Simulation summary

According to r2SCAN+U, strontium manganese oxide (SrMn2O6) (P-31m) has a C_abs/V of a small sphere in water (400–700 nm) of 5.1 μm²/μm³ and a C_abs/V of a small sphere in water (700–1350 nm) of 11 μm²/μm³.
According to r2SCAN+rVV10, KAgSbSe3 (P21/m) has a C_abs/V of a small sphere in water (400–700 nm) of 4.7 μm²/μm³ and a C_abs/V of a small sphere in water (700–1350 nm) of 7.9 μm²/μm³.
At the r²SCAN level, CoRuP4 (P2/m) shows a C_abs/V of a small sphere in water (400–700 nm) of 4.4 μm²/μm³ and a C_abs/V of a small sphere in water (700–1350 nm) of 1.6 μm²/μm³.
According to r²SCAN, MgAuIn2 intermetallic (Cmcm) has a C_abs/V of a small sphere in water (400–700 nm) of 9.1 μm²/μm³ and a C_abs/V of a small sphere in water (700–1350 nm) of 3.1 μm²/μm³.
According to r²SCAN, Y4GeTeS2 (P2/m) has a C_abs/V of a small sphere in water (400–700 nm) of 19 μm²/μm³ and a C_abs/V of a small sphere in water (700–1350 nm) of 14 μm²/μm³.
At the r2SCAN+rVV10 level, Pt2AuBi4 intermetallic (Fd-3m) shows a C_abs/V of a small sphere in water (400–700 nm) of 12 μm²/μm³ and a C_abs/V of a small sphere in water (700–1350 nm) of 4.8 μm²/μm³.
According to r²SCAN, ScPd8In2 (C2/m) has a C_abs/V of a small sphere in water (400–700 nm) of 16 μm²/μm³ and a C_abs/V of a small sphere in water (700–1350 nm) of 5.2 μm²/μm³.
At the r²SCAN level, Ba4Au2In intermetallic (Cmmm) shows a C_abs/V of a small sphere in water (400–700 nm) of 35 μm²/μm³ and a C_abs/V of a small sphere in water (700–1350 nm) of 8.8 μm²/μm³.
At the r²SCAN level, Sr6MgZn5 intermetallic (Cmmm) shows a C_abs/V of a small sphere in water (400–700 nm) of 37 μm²/μm³ and a C_abs/V of a small sphere in water (700–1350 nm) of 7.9 μm²/μm³.
According to r²SCAN, In3Ga8Al3 intermetallic (Immm) has a C_abs/V of a small sphere in water (400–700 nm) of 3.6 μm²/μm³ and a C_abs/V of a small sphere in water (700–1350 nm) of 1.1 μm²/μm³.
At the r²SCAN level, Hf3NiCu2Zn3 intermetallic (P-62m) shows a C_abs/V of a small sphere in water (400–700 nm) of 15 μm²/μm³ and a C_abs/V of a small sphere in water (700–1350 nm) of 5.6 μm²/μm³.
According to r²SCAN, CaYPt intermetallic (C2/m) has a C_abs/V of a small sphere in water (400–700 nm) of 31 μm²/μm³ and a C_abs/V of a small sphere in water (700–1350 nm) of 7.2 μm²/μm³.
At the r²SCAN level, Y2Ni2Au intermetallic (Cmmm) shows a C_abs/V of a small sphere in water (400–700 nm) of 20 μm²/μm³ and a C_abs/V of a small sphere in water (700–1350 nm) of 6.1 μm²/μm³.
According to r²SCAN, MgPd6In8 intermetallic (R-3) has a C_abs/V of a small sphere in water (400–700 nm) of 17 μm²/μm³ and a C_abs/V of a small sphere in water (700–1350 nm) of 7.3 μm²/μm³.
At the r²SCAN level, barium palladium germanide (BaPdGe2) (Cmcm) shows a C_abs/V of a small sphere in water (400–700 nm) of 22 μm²/μm³ and a C_abs/V of a small sphere in water (700–1350 nm) of 8.6 μm²/μm³.
According to r²SCAN, MgPd2Sb (P4/mmm) has a C_abs/V of a small sphere in water (400–700 nm) of 23 μm²/μm³ and a C_abs/V of a small sphere in water (700–1350 nm) of 5.6 μm²/μm³.
According to r²SCAN, Pd15PtIn4 intermetallic (P4/mmm) has a C_abs/V of a small sphere in water (400–700 nm) of 17 μm²/μm³ and a C_abs/V of a small sphere in water (700–1350 nm) of 4.3 μm²/μm³.
At the r2SCAN+rVV10 level, BaMnZnP (P4/nmm) shows a C_abs/V of a small sphere in water (400–700 nm) of 22 μm²/μm³ and a C_abs/V of a small sphere in water (700–1350 nm) of 9.2 μm²/μm³.
At the r²SCAN level, copper indium sulfide (Cu3InS4) (Pmn21) shows a C_abs/V of a small sphere in water (400–700 nm) of 6.6 μm²/μm³ and a C_abs/V of a small sphere in water (700–1350 nm) of 30 μm²/μm³.
According to r²SCAN, Zr2Rh3Au intermetallic (P-3m1) has a C_abs/V of a small sphere in water (400–700 nm) of 11 μm²/μm³ and a C_abs/V of a small sphere in water (700–1350 nm) of 4.6 μm²/μm³.
At the r²SCAN level, MgAu2In (Pm) shows a C_abs/V of a small sphere in water (400–700 nm) of 14 μm²/μm³ and a C_abs/V of a small sphere in water (700–1350 nm) of 2.7 μm²/μm³.
At the r²SCAN level, MoPd3Pt3 (P63/m) shows a C_abs/V of a small sphere in water (400–700 nm) of 9.9 μm²/μm³ and a C_abs/V of a small sphere in water (700–1350 nm) of 2.6 μm²/μm³.
At the r²SCAN level, magnesium iridium silicide (MgIr2Si2) (P4/nmm) shows a C_abs/V of a small sphere in water (400–700 nm) of 15 μm²/μm³ and a C_abs/V of a small sphere in water (700–1350 nm) of 5.4 μm²/μm³.
At the r²SCAN level, PtCu6Ag intermetallic (P4/mmm) shows a C_abs/V of a small sphere in water (400–700 nm) of 22 μm²/μm³ and a C_abs/V of a small sphere in water (700–1350 nm) of 3.3 μm²/μm³.